Computed values

Crystal & Space group & Case & Functional & Remark & Result \\
\hline
La-Ag-Cu-Ni compound La4Ag6CuNi & #42 & - & OFR2 & doubtful: it includes the strain energy of another functional's geometry & formation energy from the elements -0.25 eV/atom \\
Ca9Sn3O2 & P-3m1 & neutral Ca vacancy (14-fold site), 28-atom cell & PBEsol & doubtful: the moment doesn't fit the electron count, so bands are partly filled on this k-mesh & net spin magnetization integrated over the cell 1.875 μB; maximum local spin moment 0.052 μB \\